Simulation summary

GGA-PBE run on Ru₂PdIrSi₂ [P6̄m2, hexagonal] finished: average DOS within approximately ±0.2 eV of the Fermi level = 0.917 states/eV per atom
r2SCAN meta-GGA run on PtNiGeSi [Pmn2₁, orthorhombic], biaxially strained by +2.25% in the (100) plane finished: DOS at the Fermi level = 0.282 states/eV per atom
GGA-PBE run on ordered PbZr₀.₅Ti₀.₅O₃ [P4/mmm, tetragonal] finished: lowest optical phonon frequency at Γ (imaginary shown as negative) = -237.2 cm^-1
GGA-PBE run on HfZrTaN₃ [P3m1, trigonal] finished: average DOS within approximately ±0.2 eV of the Fermi level = 0.334 states/eV per atom
GGA-PBE run on ordered Cd₀.₅Hg₀.₅Br₂, ultrathin sheet finished: average nearest-neighbour interatomic distance = 2.829 Å, out-of-plane distance between the outermost atoms = 3.169 Å, unit-cell edge length a = 4.094 Å, lattice parameter b = 7.108 Å, mean distance d_avg of the 6 nearest atoms from the Hg site = 2.866 Å
PBE+D3 run on GaSe [P6̄m2, hexagonal] finished: effective mass of electrons = 0.10 m_0; vs measured: GaSe (phase not stated): electron mass = 0.17 m_e (in the basal plane, direct-gap conduction band minimum)
GGA-PBEsol run on ordered In₀.₇₅Ga₀.₂₅N [P3m1, trigonal], biaxially strained by -0.5% in the (0001) plane finished: calculated band gap E_g = 0.0 eV
r2SCAN meta-GGA run on ordered Hf₀.₅Ti₀.₅Te₂ [P3̄m1, trigonal] (remark: doubtful: it includes the strain energy of another functional's geometry) finished: formation enthalpy = -0.9 eV/atom
PET-MAD-S 1.6 (machine-learned potential) run on HfNbCN [P6̄m2, hexagonal] finished: Voigt–Reuss–Hill shear modulus = 102.0 GPa, Young's modulus (Voigt–Reuss–Hill average) = 259.5 GPa, Voigt-Reuss-Hill Poisson ratio ν_VRH = 0.272, v_L (polycrystal) = 5.962 km s⁻¹, isotropic aggregate V_S = 3.338 km s⁻¹, elastic Debye temperature θ_D = 464.8 K
MACE-MPA-0 (machine-learned potential) run on Zr₂WVO₈ [Cmmm, orthorhombic], biaxially strained by -1% in the (001) plane finished: volume = 12 Å³ per atom
GGA-PBEsol run on cubic CsMnF₃ [Pm3̄m, cubic] (remark: not the ground state) finished: volume = 16 Å³ per atom
GGA-PBEsol run on InGaS2, sheet, on the lattice of InGaSe2 finished: average nearest-neighbour interatomic distance = 2.472 Å, out-of-plane distance between the outermost atoms = 4.744 Å, mean distance d_avg of the 3 nearest atoms from the S site = 2.472 Å
r2SCAN meta-GGA run on ordered TaAs₁.₅P₀.₅ [Cm, monoclinic], +2% uniaxial deformation along [001], cell otherwise fixed finished: calculated band gap E_g = 0.0 eV
PBE+U run on filled skutterudite GdFe₄Sb₁₂ finished: formation enthalpy = -0.2 eV/atom
PBE+D3(BJ) run on ordered In₀.₅Ga₀.₅S₀.₅Se₀.₅ [P6̄m2, hexagonal], at 4 GPa finished: volume = 23 Å³ per atom
GGA-PBEsol run on Sc₄In₃N₇ [Cm, monoclinic] finished: volume = 12 Å³ per atom
PBE+D3(BJ) run on TiS₂ [P3̄m1, trigonal], biaxially strained by +1.5% in the (0001) plane finished: lowest optical phonon frequency at Γ (imaginary shown as negative) = 150.3 cm^-1
revTPSS run on ordered TiSi₀.₅Ge₁.₅ [C222, orthorhombic] finished: average DOS within approximately ±0.4 eV of the Fermi level = 0.358 states/eV per atom
GGA-PBE run on PbSi₂C₃ [P3m1, trigonal], at 3 GPa finished: calculated band gap E_g = 0.4 eV
r2SCAN meta-GGA run on Fe₂Ni [P3̄m1, trigonal] finished: average DOS within approximately ±0.2 eV of the Fermi level = 0.843 states/eV per atom, mean Fermi speed = 3.517 10⁵ m/s, electron spin polarization in an energy window around E_F = -68.67 %, largest atomic spin magnetic moment = 2.781 μ_B
GGA-PBE run on ordered Sc₀.₅In₀.₅N [P3m1, trigonal], biaxially strained by -0.75% in the (0001) plane finished: strain energy = 1.146 meV atom⁻¹, average in-plane stress (tensile positive) = -1.608 GPa
r2SCAN meta-GGA run on Sr2MgWO6 [P4/mcc] finished: volume = 13 Å³ per atom
r2SCAN meta-GGA run on Zr₂N₂O [I4/mmm, tetragonal] (remark: doubtful) finished: effective mass of electrons = 0.37 m_0
GW (G₀W₀@PBE) run on AgHF₂ [R3̄m, rhombohedral] finished: calculated band gap E_g = 4.6 eV